Calculated properties

Calculations on Ba3SrSi2S8 (space group C2) with PET-OMat-S (machine-learned potential) yield a formation energy of -1.58 eV/atom.

Calculations on monoclinic ordered ZrTeS₀.₂₅Se₀.₇₅ (space group Cm, No. 8) with DFT-LDA (remark: doubtful: it includes the strain energy of another functional's geometry) yield a formation energy of -1.17 eV/atom.

With DFT-LDA, we obtain for monoclinic As₄OSSe₄ (space group Cm, No. 8) a formation energy of -0.26 eV/atom.

Calculations on tetragonal ordered Ba₀.₅Sr₀.₅F₂ (space group P4/mmm, No. 123) with MS1 yield a formation energy of -3.95 eV/atom.